| crystal | case | theory | remark | interlayer binding energy (per interface) [meV/Å²] |
|---|---|---|---|---|
| MoS<sub>2</sub> (4 ML, layer sequence AbA BcB CbC BcB) | stacking written from the bottom layer up, anion sites capitalized | DFT (LDA) | not checked against measurements; the LDA lacks long-range dispersion | 12.82 |